compound & case & method & remark & result \\
\hline
amorphous HfO2 surface with an OH density of 6.7 nm⁻² & reaction O-H* + GaMe3 → O-GaMe2* + CH4 (GaMe3 = trimethylgallium) at a full inhibitor layer of butanethiol (bound by BuSH + OH* → C4H9S* + H2O; 3.3 per nm²), less one molecule per cell,, 1.19 nm² supercell & r2SCAN+rVV10 & one patch of a glass that a learned potential made & reacting H-C distance at the transition state 1.36 Å; reacting Ga-O distance at the transition state 1.96 Å; reacting O-H distance at the transition state 1.32 Å; reacting Ga-C distance at the transition state 2.18 Å \\
bare W(110) surface & reaction Ru(acac)3 → Ru(acac)2* + acac* (Ru(acac)3 = tris(acetylacetonato)ruthenium), 1.48 nm² supercell & r2SCAN+rVV10 & this method missed its lab check on barriers; a higher saddle may lie on the way; a lower path may exist; a structure isn't fully relaxed & apparent activation energy relative to the separated reactants -6.27 eV \\
Si(100)-(2×1), with one NH2 and one H on each dimer, and every NH2 on the same side of the row & reaction N-H* + Hf(MeCp)2Me(OMe) → N-Hf(MeCp)2Me* + MeOH (Hf(MeCp)2Me(OMe) = methoxo(methyl)bis(methylcyclopentadienyl)hafnium), 1.18 nm² cell & r2SCAN+rVV10 & this method missed its lab check on barriers; a lower path may exist & apparent activation energy relative to the separated reactants 0.32 eV \\
bare TiN(100) slab & reaction RuO4 → RuO3* + O* at a full inhibitor layer of diethyl sulfide (bound by Et2S → C2H5S* + C2H5*; 2.2 per nm²), 1.78 nm² supercell & optB88-vdW//r2SCAN+rVV10 & not checked against measurements; other bonds change too & reaction energy from the separated reactants to the adsorbed products -5.54 eV \\
bare Ru(0001) surface & tetrakis(dimethylamido)hafnium adsorbed on a full inhibitor layer of 1,3-diisopropylimidazol-2-ylidene (bound by IiPr → C9H15N2* + ½ H2; 1.9 per nm²), in-plane cell area 1.57 nm², pressure of the gas 10 Pa & transition-state theory on rev-vdW-DF2//r2SCAN+rVV10 & not checked against measurements; with estimated vibrations & base-10 logarithm of the equilibrium fractional coverage of the intact adsorbate at 250 °C, without reactions -10.0 \\
amorphous SiO2 with 4.1 OH per nm² & reaction O-H* + Ru(tmm)(CO)3 → O-Ru(CO)3(tmm·H)* (Ru(tmm)(CO)3 = tricarbonyl(trimethylenemethane)ruthenium) at a full inhibitor layer of 1,3-diisopropylimidazol-2-ylidene (bound by IiPr + H* → C9H17N2*; 0.7 per nm²), 1.45 nm² cell, gas at 10 Pa & transition-state theory on optB88-vdW//r2SCAN+rVV10 & not checked against measurements; one patch of a glass that a learned potential made; the slab has a lower form; with estimated vibrations & Arrhenius activation energy for reaction from the adsorbed state (250 °C) 1.00 eV; log10 of the rate constant from the adsorbed state in s⁻¹ at 250 °C 3.1; log10 of the backward rate constant (s⁻¹) at 250 °C 2.5; log₁₀ of the forward reaction rate per surface site (s⁻¹) at 250 °C, back reaction ignored -3.0 \\
a-Si3N4 with 4.3 NH2/nm² and 4.3 NH/nm² & reaction Ru(tmm)(CO)3 → Ru(tmm)(CO)2* + CO (Ru(tmm)(CO)3 = tricarbonyl(trimethylenemethane)ruthenium) at a full inhibitor layer of 1,2-ethanedithiol (bound by ethanedithiol + NH2* → C2H5S2* + NH3; 3.4 per nm²), less one molecule per cell,, 1.16 nm² supercell & rev-vdW-DF2//r2SCAN+rVV10 & not checked against measurements; its edge-sharing tetrahedra may be unusually reactive; one patch of a glass that a learned potential made; the reference layer relaxed to a lower form; the slab has a lower form & reaction energy from the separated reactants to the adsorbed products 0.70 eV; E(separated products) − E(separated reactants) 0.88 eV \\
bare Mo(110) & reaction Mo(MeCp)(CO)2(NO) → O* + C8H7MoNO2* (Mo(MeCp)(CO)2(NO) = dicarbonyl(methylcyclopentadienyl)(nitrosyl)molybdenum) at a full inhibitor layer of aniline (bound by aniline → C6H6N* + ½ H2; 2.6 per nm²), 1.54 nm² cell, gas at 10 Pa & transition-state theory on rev-vdW-DF2//r2SCAN+rVV10 & not checked against measurements; a spectator ligand has slipped on or left its metal; other bonds change too; the inhibitors move aside, over an unknown barrier; the product can fall back, so it assumes a further step that takes 1 s; with estimated vibrations & base-10 logarithm of the per-site net rate in s⁻¹ at 150 °C, assuming no competing reactions -3.7; base-10 logarithm of the per-site net rate in s⁻¹ at 250 °C, assuming no competing reactions -5.8; base-10 logarithm of the per-site net rate in s⁻¹ at 350 °C, assuming no competing reactions -7.7 \\